First-principles data

1. monoclinic CNTi₄ (P2₁/c, #14): DFT (r2SCAN) average Ti Bader charge 1.11 e, average C Bader charge -2.42 e, average N Bader charge -2.04 e
2. hexagonal Cl₃NPr₄S₃ (P6₃mc, #186): r²SCAN shifted to the HSE06 gap n(0) 2.30, high-frequency relative permittivity 5.27, index of refraction at 589 nm 2.40, static electronic birefringence 0.047, birefringence at 589 nm 0.059, ν_d 18
3. tetragonal Ge₂Ni₉Si (P4/mmm, #123): DFT (r2SCAN) ρλ product along the least favorable axis 32.4 ×10⁻¹⁶ Ω m², transport spin polarization -6 %
4. tetragonal Pd₂SrZr (P4/mmm, #123): DFT (r2SCAN) volume per atom 22.1 Å³/atom
5. monoclinic BaCu₈Mg₂O₂₆V₆ (Pm, #6): hybrid DFT (HSE06) computed smallest direct band-gap energy E_g,dir 3.02 eV
6. triclinic C₁₇H₁₆O₅ (P1̄, #2): r²SCAN+rVV10 shifted to the HSE06 gap n(0) 1.94, high-frequency relative permittivity 3.76, index of refraction at 589 nm 2.16, static electronic birefringence 0.748, birefringence at 589 nm 1.162, E_onset (direct absorption, α = 1/μm) 2.85 eV
7. orthorhombic Si₂SrZn (Cmcm, #63): DFT (r2SCAN) (remark: metallic, and in good metals electrons carry most of the heat) B/G ratio 1.61, longitudinal elastic wave velocity (v_l) 5.30 km/s, transverse speed of sound 3.09 km/s, Debye sound velocity v_D 3.43 km/s, T_Debye 372 K, κ_L,min 0.85 W/m-K
8. Zr9Mo4O3 (P63/mmc): DFT (r2SCAN) absorptive part of the interband relative permittivity at 0.5 eV 65, absorptive part of the interband relative permittivity at 0.75 eV 53, absorptive part of the interband relative permittivity at 1 eV 42, absorptive part of the interband relative permittivity at 1.25 eV 38, absorptive part of the interband relative permittivity at 1.5 eV 33, absorptive part of the interband relative permittivity at 2 eV 26